Compound, Space group, System, Functional, Remark, Result
monoclinic VRbOBr4, No. 5, "neutral missing O atom (Va_O), 28-atom simulation cell", TPSSh, doubtful, computed widest gap near the Fermi level 1.321 eV
tetragonal neptunium nickel silicide NpNi2Si2, No. 139, "Si-site Pb (Pb_Si), 1 in every 16 substituted", PBEsol, doubtful, substitution energy 2.64 eV
FeCo5Ni12, Cmmm, "(010) surface, 10.5 Å film", HSE06, -, work function 4.10 eV
tetragonal barium tantalum oxide BaTa5O8, No. 83, "neutral missing Ta atom (v_Ta) (4-fold site), 28-atom simulation cell", HSE06, -, density of states within about 0.4 eV of the Fermi level 0.164 states/eV per atom
tetragonal Y3RuAu2 intermetallic, No. 123, -, PBEsol, -, density of states within about 0.4 eV of the Fermi level 0.628 states/eV per atom
cubic yttrium oxide, -, "Y-site W (W_Y) (site 2 of 2), 1 in every 16 substituted", HSEsol, "doubtful: differences from other cells or methods may come from unequal k-meshes, smearings or other settings", largest spin moment on one atom 1.674 μB
tetragonal PbCs2Cl2Br2(100), No. 139, 14.0 Å thick, r2SCAN, -, electron affinity 2.29 eV
RhPdZnGa, P4mm, "neutral Pd-on-Zn antisite, 32-atom cell", PBEsol, -, density of states within about 0.4 eV of the Fermi level 0.315 states/eV per atom
Ta6W5Ru, Immm, -, HSE06, doubtful: it includes the strain energy of another functional's geometry, formation energy -0.22 eV per atom
tetragonal barium gallium germanide BaGa2Ge2(100), No. 139, 13.4 Å thick, PBEsol, doubtful, density of states within about 0.2 eV of the Fermi level 0.379 states/eV per atom
tetragonal Au3Ag5 intermetallic, No. 119, "(100) surface, 4.1 Å thick", r2SCAN, -, mean distance to the nearest neighbour 2.833 Å; distance between the film's outermost nuclei 2.419 Å; shortest distance between two atoms 2.803 Å
monoclinic NbW4Mo intermetallic, No. 12, "W-site Zr (Zr_W) (next to 2 Mo, 1 Nb and 5 W), 1 in every 24 substituted", r²SCAN+D3(BJ)-ATM, doubtful, density of states within about 0.4 eV of the Fermi level 0.438 states/eV per atom